HSE12s gives Fe8Pt6CoPd [P-1] (remark: doubtful: it includes the strain energy of another functional's geometry) a mixing energy relative to Fe4Pt3Co and Fe4Pt3Pd in the C2/m structure of -10.03 meV atom⁻¹.